First-principles data

Crystal	Space group	Functional	Remark	Excess enthalpy over a mechanical mixture of P21/m AgInZrTe₃ and P21/m AgInZrSe₃ [meV per atom]
monoclinic Ag₂In₂Zr₂Te₅Se	#6	HSE06 hybrid DFT	doubtful: it includes the strain energy of another functional's geometry	5.685